Calculated properties

We ran B2GP-PLYP-D3(BJ)//ωB97X-D3(BJ) on gaseous SiMe2(NH2)2 (name: diaminodimethylsilane) (remark: not checked against measurements) and found that its vertical ionization energy is 9.11 eV and its ionization energy (adiabatic) is 8.43 eV.
We ran rev-vdW-DF2 on CH3C/CoSi2(111) adlayer system with Si termination (surface cell area 1.12 nm²) (remark: lies above a mixture of thinner and denser layers in rev-vdW-DF2) and found that its work function Φ at 1.8 nm⁻² is 4.20 eV and its average Bader charge per adsorbate at a coverage of 1.8 nm⁻² is -0.80 e.
When AlB2 in P6/mmm is calculated with r2SCAN with spin–orbit coupling (remark: not checked against measurements), the ballistic-limit conductance per cross-sectional area, current crossing the (0001) plane is 1.02 ×10¹⁵ S/m², the ballistic-limit conductance per cross-sectional area, current crossing the (10-10) plane is 0.744 ×10¹⁵ S/m², the ballistic-limit conductance per cross-sectional area, current crossing the (11-20) plane is 0.708 ×10¹⁵ S/m², the ballistic-limit conductance per cross-sectional area, current crossing the (10-11) plane is 0.823 ×10¹⁵ S/m² and the mean ballistic G/A, averaged over all planes is 0.819 ×10¹⁵ S/m².
We ran r2SCAN+rVV10 on the reaction 1/2 F2(g) → F(surface) on bare buckled-dimer Si(100), p(2×2) cell, following fluorine adsorption to 5.1 × 10¹⁴ cm⁻² (1.18 nm² surface cell) (remark: this method missed its lab check on metals) and found that its mean reaction energy between zero coverage and this coverage is -4.87 eV and its mean ΔE_rxn from 3.4 nm⁻² up to this coverage is -4.87 eV.
We ran scalar-relativistic MP2 on a two-atom system of uncharged Ni and Pb in free space (most stable electronic state found within the spin-unrestricted approach) (remark: unlike r2SCAN's) and found that its N↑ − N↓ at 1.5 Å separation is 0.00.
When gaseous GeH3(SiH3) (name: (silyl)germane) is calculated with ωB97M-V without VV10//ωB97X-D3(BJ) (remark: not checked against measurements), the electronic contribution to the mean static polarizability is 9.74 Å³.
We ran r2SCAN+rVV10 on the reaction B-O + H2O → B-OH + H-O of one molecule with one B-O bond in Si30B8O72 glass (a borosilicate with cation ratio B:Si = 4:15) (at one 1.36 Å bond of the attacked BO3 unit, selected for low transition-state energy, the leaving O bridging 1 B and 1 Si at an angle of 141°) (remark: this method missed its lab check on reaction energies; the glass is a bond-switching model) and found that its reaction Gibbs energy at 25 °C and 1 bar partial pressure of each gas is -0.09 eV, its reaction Gibbs energy at 400 °C and 1 bar partial pressure of each gas is 0.48 eV and its reaction Gibbs energy at 900 °C and 1 bar partial pressure of each gas is 1.19 eV.
We ran r2SCAN ΔSCF on an O atom (bonded to 3 Al at 1.76 to 1.89 Å; 3.7 Å into the amorphous Al2O3 from the electrode's outer plane) in a stack of metal-insulator-metal structure with Ru(0001) electrodes and an amorphous Al2O3 dielectric (remark: atoms' shifts narrowly missed their lab check; one small model of the interface; the stack has a lower, rebuilt form; the shift's zero is unsure by a few tenths of an eV) and found that its oxygen 1s binding energy minus its average over the amorphous Al2O3 region 3 to 5.5 Å away from the metal is 0.38 eV.
We ran r2SCAN on a learned potential's geometries on one additional O atom incorporated in an amorphous Ta50N32O18 matrix (mean value for the set of cells) (remark: the chain of hops may not join up in DFT; exchange with the host's own atoms wasn't searched, and may be easier; a learned potential made the glass) and found that its mean hop length along the easiest endless path is 1.4 Å.
When an In atom (with a share of the trapped electrons; neighbours O at 2.02, 2.21 and 2.32 Å; nearest metal Zn at 2.43 Å; 2.98 Å from the defect) at an O vacancy holding one H (charge -1; as H on metal; the missing O was bonded to 3 In and 1 Ga; nearest metals Ga at 1.9 Å, In at 2.6 Å, In at 2.7 Å, In at 3.1 Å and Ga at 3.2 Å) in low-density a-InGaZnO4 (ρ = 5.53 g/cm³) is calculated with r2SCAN (remark: a learned potential made the glass; metals trap two of the electrons, and in HSE06 such forms are almost never as stable as charge +1; includes a lasting rearrangement of the glass), the sphere-projected s population difference for the same atom (defective minus defect-free) is 0.23.
We ran CCSD(T)//PBE0-D3(BJ) on the gas-phase reaction HfCl4 + NH3 → HfCl3(NH2) + HCl (remark: not checked against measurements) and found that its ΔH_rxn at 298 K is 74.0 kJ/mol.
We ran HSE06 on Zn,O-codoped wurtzite Al0.67Sc0.33N with 8.33% of the cation sites occupied by Zn and 8.33% of the anion sites by O (fully relaxed, single Al28Sc16Zn4N44O4 SQS) (remark: not checked against measurements) and found that its cell parameter a is 3.287 angstrom and its c-axis length is 4.948 angstrom.
We ran r2SCAN-D4//ωB97X-D3(BJ) on gaseous MoS2 (name: molybdenum disulfide) (remark: not checked against measurements) and found that its vertical ionization energy is 8.18 eV, its ionization energy (adiabatic) is 8.11 eV, its E(neutral) − E(anion) with both at the neutral equilibrium geometry is 2.19 eV, its adiabatic electron affinity Eea is 2.55 eV and its E(neutral) − E(anion) at the anion's equilibrium geometry is 2.92 eV.
When the reaction N-H* + HfCp(NMe2)3 → N-Hf(C5H5)(NMe2)2* + HNMe2 (HfCp(NMe2)3 = (cyclopentadienyl)tris(dimethylamido)hafnium) at a full inhibitor layer of benzenethiol (bound by PhSH + NH2* → C6H5S* + NH3; 3.4 per nm²), less one molecule per cell, on a-Si3N4 surface bearing 4.3 NH2 groups and 4.3 NH groups per nm² (1.16 nm² supercell) is calculated with r2SCAN+rVV10 (remark: one patch of a glass that a learned potential made; the slab has a lower form), the smaller reactive H-N separation at the transition state is 1.10 angstrom, the longer reacting H-N distance at the transition state is 1.61 angstrom, the smaller reactive Hf-N separation at the transition state is 2.20 angstrom and the longer reacting Hf-N distance at the transition state is 2.86 angstrom.
When the reaction O-H* + Hf(NMe2)4 → O-Hf(NMe2)3* + HNMe2 (Hf(NMe2)4 = tetrakis(dimethylamido)hafnium) at a full inhibitor layer of aniline (bound by aniline + OH* → C6H6N* + H2O; 2.3 per nm²) on hydroxylated m-ZrO2(-111) with 4.5 × 10¹⁴ bridging OH/cm² (1.33 nm² supercell) is calculated with rev-vdW-DF2//r2SCAN+rVV10 (remark: not checked against measurements; the top may be a constrained point on the way into the layer), the apparent barrier (transition state vs. separated reactants) is -0.50 eV and the ΔETS = ETS(with inhibitor) − ETS(without inhibitor), best site on each surface is 1.38 eV.
We ran harmonic transition-state theory on r2SCAN+rVV10//rev-vdW-DF2 on CH3Cl(ads) → CH3(ads) + Cl(ads) on Al-terminated RuAl(100) (remark: the same calculation in rev-vdW-DF2 missed its lab check on barriers) and found that its log10 of the rate constant of the forward reaction in s⁻¹ at 200 °C is 10.0, its log10 of the rate constant of the forward reaction in s⁻¹ at 300 °C is 10.6, its log10 of the rate constant of the forward reaction in s⁻¹ at 400 °C is 11.0, its log₁₀(k_−1/s⁻¹), reverse step, per site with θ = 1 for each reacting adsorbate, T = 300 °C is -9.4 and its log10 of the reactive sticking probability at 300 °C is -0.8.
When the gas-phase dissociative ionization e⁻ + BMe2(O2CH) → BMe2 + O2CH⁺ (rearranged) + 2 e⁻ is calculated with ωB97M-V//ωB97X-D3(BJ) (remark: not checked against measurements), the 0 K thermochemical threshold energy is 13.24 eV.
We ran r2SCAN on the Be_{C} defect in carbon in Fd-3m, #227 (μ_tot(q = +1) = 3 μB, μ_tot(q = 0) = 2 μB) (remark: the spin is unsure; one charge would lose its carrier to a band) and found that its mass-weighted atomic displacement between the relaxed +1 and 0 charge states is 0.38 amu^½ Å and its ΔR_max between charge states +1 and 0 is 0.08 angstrom.
When the gas-phase dissociative electron attachment e⁻ + Mo(EtCp)(NO) → Mo(EtCp)⁻ + NO is calculated with ωB97M-V//ωB97X-D3(BJ) (remark: not checked against measurements; a ground state's spin is unsure), the 0 K thermochemical threshold energy is 2.29 eV.
When the gas-phase dissociation InF3(thf)⁺ (rearranged) → InF2(thf) + F⁺ (thf: tetrahydrofuran) is calculated with ωB97M-V//ωB97X-D3(BJ) (remark: not checked against measurements), the D(0 K) is 12.52 eV.
When an O atom (bonded to H and C, and to Ru of the surface) of intact adsorbed BuOH on adsorbate-free Ru(0001) (surface coverage 0.99 nm⁻²) is calculated with PBEsol ΔSCF on r2SCAN+rVV10 geometries (remark: its lab check passed, but had no case like this), the O 1s binding energy (referenced to the Fermi level, calibrated to one measured line) is 532.93 eV.
When an O atom (bonded to 4 Ga; to 2 Ga without the defect; 3.82 Å from the defect) at an O vacancy holding two H (charge 0; as two H on metals; the missing O was bonded to 3 Ga; nearest metals Ga at 1.6 Å, Ga at 2.2 Å, Ga at 3.1 Å, Zn at 3.2 Å and Ga at 3.3 Å) in a-GaZnO (Ga:Zn = 2:1) is calculated with r2SCAN (remark: such values missed their lab check; a learned potential made the glass), the C_Q(¹⁷O) is 3.48 MHz and the electric-field-gradient (EFG) asymmetry η is 0.67.
When the Ba_{Hf}-N_{O} complex in baddeleyite-type hafnium(IV) oxide (charge -1, at a 3-fold site of O, C1 symmetry, local vibrational mode: the only one, mainly a stretch of O-N) is calculated with r2SCAN (remark: its lab check passed, but had no case like this), the harmonic wavenumber is 902 cm⁻¹, the harmonic LVM frequency (defect nitrogen as ¹⁵N instead of ¹⁴N) is 883 cm⁻¹ and the ¹⁸O-labelled mode wavenumber in the harmonic approximation (label replacing one ¹⁶O at 1.50 Å from the N of the defect) is 888 cm⁻¹.
We ran optB88-vdW//r2SCAN+rVV10 on the reaction MoOCl4 → MoOCl3* + Cl* at a full inhibitor layer of butylphosphonic acid (bound by BuPO3H2 → PC4H10O3* + ½ H2; 5.6 per nm²) on bare TiN(100) slab (1.78 nm² supercell) (remark: not checked against measurements; a surface atom is drawn up, over an unknown barrier; from a constrained structure, not a true saddle; its electronic state is in doubt) and found that its apparent barrier (transition state vs. separated reactants) is 4.80 eV and its ΔETS = ETS(with inhibitor) − ETS(without inhibitor), best site on each surface is 9.56 eV.
We ran r2SCAN+rVV10 on the reaction Si-O + NH3 → Si-NH2 + H-O of one molecule with one Si-O bond in amorphous SiO2 (at one 1.63 Å bond picked for a low transition state, with the attacked Si bonded to 4 O, and the leaving O to 2 Si at an angle of 143° to the bond, at the transition state) (remark: a learned potential made the glass) and found that its wavenumber of the imaginary mode with the remaining glass immobilised is 261 cm⁻¹, its r(Si_attacked–O_leaving) is 2.39 angstrom, its separation between the Si under attack and the incoming molecule's N is 1.82 angstrom, its separation between the incoming molecule's N and the transferred H is 1.12 angstrom and its distance between the leaving O and the transferred H is 1.45 angstrom.
We ran RPBE//rev-vdW-DF2 on the surface reaction AlCl2* + CoCl2* ⟶ AlCl3* + CoCl* on the Al/Co-terminated CoAl(110) slab (remark: this method puts whole depositions too far uphill; the program warned about an electronic state) and found that its reaction energy E_rxn, non-interacting separate adsorbates is -0.52 eV.
We ran PBE0-D3(BJ)/SMD//B3LYP-D4 on aqueous-phase Si–N bond breaking by HCl in silicon nitride modeled by the Si(NH2)2F-NHSiH3 cluster (microsolvated by 3 additional H2O, c(preassociated etchant) = 1 mol/L, associative path) (remark: this method missed its lab check) and found that its relative Gibbs energy of the pre-reactive complex (25 °C, separated reactants as zero) is -21.9 kJ/mol, its first transition-state free energy referenced to the reactants at infinite separation (silicon–oxygen bond formation, 25 °C) is 7.3 kJ/mol, its Gibbs energy change from the separated reactants to the first intermediate (adduct) at 25 °C is -29.0 kJ/mol, its G(TS2) − G(separated reactants) for H transfer at 25 °C is -2.0 kJ/mol, its ΔG of the second intermediate vs. separated reactants (adduct, 25 °C) is -28.5 kJ/mol and its G(TS3, H transfer) − G(isolated reactants) at 25 °C is -27.2 kJ/mol.
When a freestanding (0001)-oriented film of wurtzite AlN (P63mc, 6 cation layers thick) ((2×2) cell, Cl⁻(ads) on the + face, H⁺(ads) on the − face, 3 of each per 33 Å²) is calculated with r2SCAN+rVV10 (remark: not checked against measurements), the effective co-ordination number of cation layer 1, counting inwards from the face with positive bound polarisation charge is 4.0, the effective co-ordination number of cation layer 2, counting inwards from the face with positive bound polarisation charge is 4.0, the effective co-ordination number of cation layer 3, counting inwards from the face with positive bound polarisation charge is 4.0, the effective co-ordination number of cation layer 4, counting inwards from the face with positive bound polarisation charge is 4.0, the effective co-ordination number of cation layer 5, counting inwards from the face with positive bound polarisation charge is 4.0 and the effective co-ordination number of cation layer 6, counting inwards from the face with positive bound polarisation charge is 3.9.
When an O vacancy in amorphous Ga-Zn oxide (Ga:Zn = 5:1) (174-atom sample no. 3, Fermi level at the conduction band minimum, against ½O2) is calculated with HSE06 (relaxed in HSE06) (remark: a learned potential made the glass; not checked against measurements; corrected for the glass's own relaxation), the E_f at the most stable site (q = +2) is 3.20 eV.
We ran r2SCAN on Ge on Mo's site in α-MoSi2 in I4/mmm (remark: not checked against measurements) and found that its P_min, lowest principal value of the elastic dipole tensor Pij (P > 0 for expansion) is 3.7 eV, its second-largest principal component of the elastic dipole tensor (positive if the defect expands the lattice) is 13.7 eV and its highest principal component of the elastic dipole tensor, P_max (positive for expansion of the host) is 13.7 eV.
When a C atom (bonded to 3 H and Pt; C-Pt 2.05 Å; one of 2 alike) of intact adsorbed Pt(MeCp)Me3 on bare NiSi(010), in the setting Pnma, whose b is the shortest axis (coverage 0.89 per nm²) is calculated with r2SCAN on r2SCAN+rVV10 geometries (remark: the thin slab distorts; the surface is metastable, as it has a lower form; partly dissociated, with a bond stretched by over 18%; at best metastable, as a reacted form is lower), the net Bader charge of the carbon atom in the ground state is -0.12 e, the net Bader charge of the core-ionized carbon atom, core-hole charge included is -1.06 e, the Bader electrons gained by the adsorbate upon core-hole creation (overestimates the charge transfer) is 0.73 and the range of initial-state C 1s core-level shifts among like atoms (max − min) is 0.34 eV.
We ran r2SCAN+rVV10//rev-vdW-DF2 on the reaction CH3CH2CH2* → CH3CHCH2* + H* on Al-terminated Al3Ti(110) (remark: the same calculation in rev-vdW-DF2 missed its lab check) and found that its energy barrier for the surface reaction from the adsorbed initial state is 1.15 eV.